Task: estimate the r2SCAN result for monoclinic Al2 Cd2 Ga1 in P2/m.
Answer: formation energy 0.2 eV/atom

Task: estimate the PET-OMat-S (machine-learned potential) result for tetragonal As4 Ga5 Sb1 in I-4.
Answer: volume 25 Å³/atom

Q: What does PET-OMat-S (machine-learned potential) give for tetragonal Mo1 O8 Sr2 W1 in I-4?
A: The elastic constant C44 is 28.26 GPa, the highest zone-centre vibration of the computed cell is 865.8 cm⁻¹, the Poisson's ratio (Hill average) is 0.300, the longitudinal speed of sound in a polycrystal is 4.375 km/s, the transverse speed of sound in a polycrystal is 2.339 km/s and the elastic Debye temperature is 313.7 K.

Q: What does PET-OMat-S (machine-learned potential) give for In2Al3P5 in R3m?
A: The bulk modulus is 72 GPa.

Q: What does HSE06 give for orthorhombic Au4 Cs2 K1 Rb1 Se4 in Imm2?
A: The formation energy is -0.8 eV/atom.

Q: What does PET-MAD-S 1.6 (machine-learned potential) give for rhombohedral Al1 As5 B4 in R3m (remark: without LO-TO splitting)?
A: The highest zone-center phonon is 673 cm-1.

Q: What does LDA (VWN) give for cubic Ag1 Cu1 Sc1 Y1 in F-43m (cell parameters taken from YScAuAg)?
A: The density of states within about 0.2 eV of the Fermi level is 0.717 states/eV per atom and the mean Fermi velocity is 4.254 10⁵ m/s.

Q: What does HSE06+D3(BJ) give for trigonal Ga3 In3 S3 Se1 Te2 in P31m?
A: The volume is 26 Å³/atom.

Q: What does PBEsol give for Hg3CdS4 in P-43m?
A: The formation energy is -0.3 eV/atom.

Q: What does LDA give for tetragonal Bi1 Pt2 Sb1 Sc2 in P-4m2?
A: The volume is 21 Å³/atom.

Q: What does HSE06+D3(BJ) give for NbReSSe3 in P3m1 (remark: doubtful: the cells may be in different spin or electronic states, so their differences needn't come from the stated change)?
A: The density of states within about 0.2 eV of the Fermi level is 0.380 states/eV per atom.

Q: What does PET-OMat-S (machine-learned potential) give for hexagonal Sc1 Ti2 Zn6 in P6/mmm?
A: The bulk modulus is 91 GPa.